As1 O5 Ta1 (space group No. 40), neutral oxygen vacancy, O-rich chemical potentials by r2SCAN -> ΔEf 2.08 eV
MgInO(BO3) (space group Pnma) by r2SCAN+rVV10 -> volume 10.6 Å³ per atom
GaAlF6 (space group Fm-3m) by r2SCAN -> density 3.51 g cm⁻³, signed distance to the hull of all other phases (positive above) 24 meV/atom, cohesive energy (E_coh) 4.83 eV per atom
Ba4 H1 Nb9 O16 (space group No. 65) by r2SCAN -> volume 13.5 Å³ per atom
Zr3Pt2N2 (space group R-3m) by r2SCAN -> calculated energy gap 0.00 eV
Ca1 Fe3 O12 Ti4 (space group No. 204) by r2SCAN+U -> enthalpy of formation -2.78 eV per atom
Ti2Nb2N3 (space group Pmma), (100) surface by r2SCAN -> surface energy σ 1.66 J/m2
Hg5Cd5Te2S8 (space group P21), neutral Cd vacancy, Cd-rich by r2SCAN+rVV10 -> ΔEf 3.13 eV
Al3 Co4 Y5 (space group No. 26) by r2SCAN -> density 5.35 g cm⁻³, cohesive energy (E_coh) 4.43 eV per atom, DOS at the Fermi level 0.598 per eV per atom
Ca4 Ni8 Si2 Y1(100) surface (space group No. 88) by RPBE (remark: on the CaNi side of (100), next to Ca, Ni and Y) -> activation barrier Ea for N2(ads) dissociation calculated with the RPBE functional 0.77 eV, N2 dissociation TS energy (RPBE) -0.04 eV
Cs1 Hf6 N12 Rb1 Sc4 (space group No. 10) by PBEsol -> modulus of rigidity 109 GPa, Young's modulus of elasticity 270 GPa
F8 Ga4 H3 O4 Rb1 (space group No. 1) by r2SCAN -> enthalpy of formation -2.32 eV per atom
Ca1 In1 Te2(001) surface (space group No. 123) by r2SCAN -> r2SCAN molecular adsorption energy of H2O -0.71 eV
Cu2 Mg1 Nd2 (space group No. 127) by r2SCAN -> modulus of rigidity 18 GPa, Young's modulus of elasticity 48 GPa
Mn11 Pd21(111) surface (space group No. 123) by RPBE -> H adsorption energy (RPBE) -0.36 eV, RPBE-calculated adsorption energy E_ads for CO -1.17 eV, RPBE adsorption energy difference ΔE_H − ΔE_CO 0.81 eV
Hf1 N6 Ta3(20-1) surface (space group No. 11) by r2SCAN -> WF 4.00 eV
Ac1 Al1 N2 (space group No. 59) by r2SCAN -> density 8.26 g cm⁻³, signed distance to the hull of all other phases (positive above) 127 meV/atom, cohesive energy (E_coh) 5.56 eV per atom
Mg1 O2 V1 (space group No. 141) by r2SCAN+U -> volume 9.7 Å³ per atom
O8 Pb1 Sr1 W2 (space group No. 82) by r2SCAN+rVV10 -> bulk modulus B 79 GPa
barium zirconium borate (space group No. 148) by HSE06 -> enthalpy of formation -3.07 eV per atom
SrSn5As4 (space group P2/m) by r2SCAN -> density 6.04 g cm⁻³, signed distance to the hull of all other phases (positive above) 26 meV/atom, cohesive energy (E_coh) 3.28 eV per atom, DOS at the Fermi level 0.11 per eV per atom
Co3 La1 Ni2 (space group No. 191) by r2SCAN -> volume 14.3 Å³ per atom
NaTaOCl4 (space group C2) by HSE06 -> calculated direct gap Eg^dir 4.10 eV
Ba15 K1 Np1 O40 W7(20-1) surface (space group No. 8) by r2SCAN -> surface energy σ 0.55 J/m2